Simulation summary

* GaSe (gallium selenide), free-standing 2D crystal: hybrid DFT (HSE06) theoretical band gap 2.70 eV
* SiGe [R3m]: DFT (LDA) theoretical band gap 0.35 eV [expt.: Si0.5Ge0.5 (alloy, amorphous): optical gap = 1.45 eV (film, hydrogenated a-Si,Ge:H, about 50 at.% Ge, glow discharge, Tauc plot)]
* Ba₃ZrPb₂O₉ (barium zirconium lead oxide) [P4/mmm]: WC theoretical band gap 0.00 eV
* CdSn3O4, sheet: GLLB-SC theoretical band gap 3.51 eV